At the DFT-PBEsol level, the band of the Si-F stretch of F bonded to Si (the higher in wavenumber of 2 such; one mode per cell) on amorphous Si3N4 with 4.3 F and 4.3 NH per nm² (1.2 nm² supercell) (remark: not checked against measurements; one small patch, and a learned potential made the glass) shows a per-cell infrared absorption intensity for light polarized normal to the surface of 110 km/mol.

At the LAK on r2SCAN geometries level, an O atom (bonded to 3 In and 1 Zn at 1.96 to 2.23 Å) in amorphous InZnO_x (In/Zn = 1/1) (defect-free quenched configuration #5) (remark: such values missed their lab check; a learned potential made the glass) shows a C_Q (e²qQ/h) of ¹⁷O of -1.56 MHz.

At the r2SCAN+rVV10 level, the band of the Si-H stretch of SiH bonded to three Si (one mode per cell) at the reacting site after the step SiH3* → SiH* + H2(g) (at two bonded surface atoms (Ge-SiH3 and Ge-H)) on H/Si(110) (H-capped everywhere but the reacting site) (1.3 nm² supercell) (remark: not checked against measurements; the product may have lower forms) shows a per-cell infrared absorption intensity for light polarized normal to the surface of 5.5 km/mol.

According to DFT-r2SCAN, one Br atom captured by the N monovacancy in hexagonal TaN (space group No. 187) (Br adjacent to 6 Ta and 8 N) (remark: rough, from a coarse k-mesh) has a relaxation volume ΔV_rel of 13.5 Å3.

According to PBE0-D3(BJ)//ωB97X-D3(BJ), the gas-phase ligand exchange ScCl3 + SiF4 → ScCl2F + SiClF3 (remark: not checked against measurements) has an enthalpy of reaction at 298 K of 33.8 kJ mol⁻¹.

According to B3LYP-D4/C-PCM, the third transition state in the aqueous cleavage of the Hf-O bond of Hf(OSiH3)2(OH)-OSiH3 (a cluster model of a silicate of Hf) by H2O2 (keeping its O-O bond) (3 further explicit waters, etchant at 1 mol/L, a path on which the metal first binds the new group; at this point: Hf-O breaks) has a length of the Hf–O bond to the leaving group of 2.900 Å and a magnitude of the imaginary vibrational frequency of 78 cm-1.

According to PBEsol on HSE06 geometries, an Os substitutional on Al in alpha-Al2O3 (charge -2, spin 1/2, about C1 symmetry, nucleus: O with 4 Al at 1.79 to 2.08 Å, 4.34 Å from the atom with the most spin) (remark: this charge is never the stable one) has an isotropic ¹⁷O HFCC of -17.0 MHz, an electron–nuclear dipolar coupling constant T for ¹⁷O (A∥ = A_iso + 2T) of -0.55 MHz, a ¹⁷O CQ of -2.10 MHz and an integrated spin magnetization in the atom's Voronoi volume of 0.006 electrons.

According to LAK on r2SCAN geometries, an O atom (bonded to 3 In at 2.07 to 2.15 Å) in amorphous InZnO_x (In/Zn = 5/1) (defect-free quenched configuration #6) (remark: such values missed their lab check; a learned potential made the glass) has a C_Q (e²qQ/h) of ¹⁷O of 3.68 MHz.

According to DFT-r2SCAN, a N interstitial defect in cubic TiC (space group No. 225) (most stable site, N replaces C and kicks it off its lattice site, N bonded to 6 Ti, displaced C off-lattice) has an energy quantum of the softest of the three localised nitrogen vibrations with the host held fixed of 59 meV, an energy quantum of the second-highest of the three localised nitrogen vibrations with the host held fixed of 60 meV and a highest vibrational mode energy ħω of N (host atoms fixed) of 80 meV.

At the r2SCAN+rVV10 level, the ligand transfer F* + AlCl(CH3)2 → CH3* + AlFCl(CH3), which hands CH3 to a top Mg atom (originally bonded to 5 F) on MgF2(110) (1.58 nm² cell) (remark: not checked against measurements) shows an initial-state adsorption energy E_ads (negative values indicate binding) of -1.97 eV, an energy of the adsorbed products relative to the separated reactants, before desorption of -0.72 eV and a reaction energy from the separated reactants to the separated products, in the surface's lowest form found of 1.56 eV.

At the r2SCAN with a full core hole level, an O atom (neighbours Zn at 1.91 Å (which has 4 O), Zn at 1.92 Å (4 O), Zn at 2.10 Å (5 O), In at 2.18 Å (6 O)) in amorphous InZnO_x (In/Zn = 1/5) (non-defective cell, melt-quench realization 4, spectrum broadened by 1 eV, photon energies calibrated using the experimental ZnO peak) (remark: such values missed their lab check; a learned potential made the glass) shows a leading-edge position of the O K-edge XAS at σ_abs = 0.25 Mb of 532.06 eV, a normalized first moment of the O K-edge XAS spectrum over 528–548 eV of 538.58 eV, an oxygen K-edge absorption peak energy (1st of 3 peaks) of 534.5 eV, an O K-edge NEXAFS peak energy (2nd peak out of 3) of 539.8 eV and a hν at O K-edge XAS peak 3 of 3 of 542.3 eV.

At the RPBE//rev-vdW-DF2 level, the reaction CCHCC* → CHCC* + C* on Al/Cu-terminated θ-CuAl2(101) (remark: not checked against measurements; the surface itself rearranges) shows a ΔEr (each adsorbed species calculated separately) of -0.11 eV.